single niobium atom adsorbed on the Nb/Si-terminated (11-20) facet of NbSi2 in the C40 structure, bulk-truncated surface, most stable termination | r²SCAN + transition-state theory with r²SCAN vibrations (remark: this method missed its lab check on pure metals' adatoms; a lower path may exist; may not be converged with the cell's size; uses lower magnetic states in which it wasn't relaxed; this ideal face wouldn't be stable in equilibrium) | lg D_defect (D in cm²/s, 300 °C, along [001]) -31.2 | log₁₀ δD (surface mass transport, cm³/s, 100 °C, along [001], stoichiometric) -71.0 | log₁₀ δD (surface mass transport, cm³/s, 300 °C, along [001], stoichiometric) -49.4 | log₁₀ δD (surface mass transport, cm³/s, 400 °C, along [001], stoichiometric) -43.5
ZnEt2 adsorbed on fluorinated monoclinic HfO2(001), with 7.6 bridging F per nm², 0.95 intact molecules per nm² | r²SCAN+rVV10 (remark: one of several forms of this termination; the surface is metastable, as it has a lower form) | adsorbate charge state from Bader charge analysis (net charge, electron gain negative) 0.11 e | vacuum level shift ΔE_vac due to adsorption -0.39 eV
bare Ru(0001) slab, reaction phenol → C6H5O* + H* (by C-H scission), 1.01 nm² surface unit cell, gas-phase pressure of 10 Pa | transition-state theory on optB88-vdW//r²SCAN+rVV10 (remark: r2SCAN+rVV10 missed its lab check on sticking probabilities; with estimated vibrations) | log10 k_fwd (k_fwd in s⁻¹, adsorbed reactant) at 250 °C 5.9
(001) face of bare monoclinic WO3, ordered monolayer of the carboxylic acid C5H10O2 (R-COOH → RCOO* + H*, R = butyl, H* on a surface anion), 3.69 molecules/nm², 2 per cell | rev-vdW-DF2 (remark: this kind of calculation missed its lab check; such changes were mostly too negative; protons moved, so the layer isn't quite the equation's product) | work function shift ΔΦ on coating (vacuum-level step, excluding band bending) -1.90 eV
the gas-phase dissociative ionization e⁻ + Ti(NH2)2(NMe2) → Ti(NH2)(NMe2) + NH2⁺ + 2 e⁻ | B2GP-PLYP-D3(BJ)//ωB97X-D3(BJ) (remark: not checked against measurements; a structure keeps a stray imaginary mode) | thermochemical reaction threshold ΔE(0 K) 15.20 eV
ruthenium aluminide (RuAl) (Pm-3m, no. 221), Hf_Al at the unstable stacking fault (USF) of the [001](110) slip system | r²SCAN (remark: this method probably overstates the magnetism) | Bader charge on Hf at the site closest to the fault plane 1.60 e | d_min(Hf–X) at the site nearest the fault plane, X = any neighboring atom 2.528 Å | Bader charge of Hf far from the fault 1.62 e | Hf nearest-neighbour distance far from the fault plane 2.656 Å
5-layer stack of BN in Ab Bc Cb Ba Ab stacking, site order: bottom to top, uppercase = anion | DFT-LDA (remark: not checked against measurements) | atom-averaged electrostatic potential of layer 2 minus that of layer 1 (counting from the bottom) 160.9 mV | atom-averaged electrostatic potential of layer 3 minus that of layer 2 (counting from the bottom) 7.0 mV | atom-averaged electrostatic potential of layer 4 minus that of layer 3 (counting from the bottom) 143.1 mV | atom-averaged electrostatic potential of layer 5 minus that of layer 4 (counting from the bottom) -12.8 mV
a-Ga2O3, O atom (neighbours Ga at 1.85 Å (which has 4 O), Ga at 1.87 Å (5 O), Ga at 1.90 Å (5 O)), pristine, quenched model 4, 1 eV broadening, energies calibrated against the measured ZnO peak | r²SCAN with half a core hole (remark: not checked against measurements; a learned potential made the glass) | X-ray absorption cross-section σ at O K-edge peak 1 of 2 1.16 Mb | O K-edge XANES peak height (absolute cross section, 2nd of 2 peaks) 0.92 Mb
indium gallium zinc oxide (ZnInGaO4) (R3m, no. 160), Y substitutional on Zn, ordered model, q = +1, n_def = 1×10²⁰ cm⁻³, without phonon-carrier scattering | HSE06 (partly with r²SCAN force constants) + T-matrix and Boltzmann transport (remark: the same calculation in r2SCAN missed its lab check on dopants that give free carriers; the defect's scattering is probably a little low; the real, disordered material conducts heat much less well) | mean phonon scattering rate at 0.5 THz due solely to defect-induced IFC changes 0.030 ns⁻¹ | mean phonon scattering rate at 1 THz due solely to defect-induced IFC changes 0.39 ns⁻¹ | mean phonon scattering rate at 1.5 THz due solely to defect-induced IFC changes 2.7 ns⁻¹ | mean phonon scattering rate at 2 THz due solely to defect-induced IFC changes 7.1 ns⁻¹ | mean phonon scattering rate at 3 THz due solely to defect-induced IFC changes 50 ns⁻¹ | mean phonon scattering rate at 4 THz due solely to defect-induced IFC changes 19 ns⁻¹
Al in place of one Mo atom 2.3 Å below the Mo/Si-terminated tetragonal MoSi2(110) surface | RPBE on rescaled rev-vdW-DF2 geometries (remark: the same calculation in rev-vdW-DF2 missed its lab check on pure metals) | reaction energy ΔE for host + Al(s) → Al-substituted host + Mo(s) 2.74 eV | segregation energy ΔE_seg referenced to a like site 4.6 Å beneath the surface (negative values favour this site) -0.43 eV
Cl replacing Al at the Σ7 (321) symmetric tilt boundary about [-111] in CsCl-type NiAl, replacing aluminum 1.9 Å from the grain-boundary plane, one solute atom for every 0.92 nm² | r²SCAN (remark: not checked against measurements; the solute relaxes over 1 Å off that site) | E_seg relative to a substitutional site in bulk NiAl (negative if bound) -1.42 eV
a-SiO2 (4.1 OH/nm²), C atom (in C3H7Cl2Si; bonded to 3 H and C) of the adsorbed product of the step O-H* + Si(nPr)Cl3 → O-Si(nPr)Cl2* + HCl, coverage 0.69 × 10¹⁴ cm⁻² | r²SCAN ΔSCF on r²SCAN+rVV10 geometries (remark: its lab check passed, but had no case like this; one small patch, and a learned potential made the glass; the surface is metastable, as it has a lower form; the product may have lower forms) | C 1s binding energy (referenced to the vacuum level of the adsorbate-free surface, calibrated to one measured line) 290.08 eV
surface reaction CH2N_ads → HCN_ads + H_ads on single-crystal Mo(321) | rev-vdW-DF2 (remark: not checked against measurements) | energy of reaction with all species adsorbed separately -0.39 eV
amorphous phase of In-Ga-Zn-O with 1:3:6 cation stoichiometry, O atom (bonded to 2 In and 1 Zn at 1.96 to 2.24 Å), no defects, quench #1 | r²SCAN with semicore states (remark: such values missed their lab check; a learned potential made the glass) | C_Q (e²qQ/h) of ¹⁷O -4.50 MHz
α-quartz germanium dioxide, B substitutional on Ge, charge 0, spin 1/2, about C1 symmetry, nucleus: B with 3 O at 1.37 to 1.38 Å, part of the defect, 2.53 Å from the atom with the most spin | r²SCAN on HSE06 geometries | ¹¹B nuclear quadrupole coupling eQV_zz/h 3.34 MHz | local spin population from Voronoi analysis -0.002 electrons
O/TiN(111) (1 ML in bulk-continuation N sites, 1/3 of the O present as OH), surface Ti atom (bonded to 3 O, and to N of the adsorbate; 0.6 Å above the adsorbate-free surface's top heavy atom) beside intact adsorbed NH2, coverage 1.08 × 10¹⁴ cm⁻² | PBEsol ΔSCF on r²SCAN+rVV10 geometries (remark: its lab check passed, but had no case like this; an idealized termination; at best metastable, as a reacted form is lower; a bond of the surface opens) | XPS chemical shift of Ti 2p3/2 from the substrate component 1.01 eV